MoF5 (molybdenum pentafluoride) in No. 12 by r2SCAN+rVV10 → net magnetization 0.00 μB per atom
A15 Nb3Pb by GGA-PBE → net magnetization 0.00 μB per atom
PrFe4P12 in Im-3 by r²SCAN (remark: 4f moments left out) → net magnetization 0.00 μB per atom
CePt in No. 63 by HSE06 → net magnetization 0.55 μB per atom